Computed values

When the reaction HCOOH → CHO2* + H* (by C-H scission) on clean tungsten (110) surface (10 Pa gas pressure, 1.13 nm² cell) is calculated with transition-state theory on rev-vdW-DF2//r²SCAN+rVV10 (remark: this method missed its lab check on sticking probabilities), the Arrhenius activation energy of the reaction from the adsorbed state (250 °C) is 0.40 eV, the log10 of the rate constant of the reaction from the adsorbed state in s⁻¹ (250 °C) is 10.0, the log10 of the reverse rate constant in s⁻¹ (250 °C) is 4.4 and the log10 of the reaction probability per collision (250 °C) is 0.0.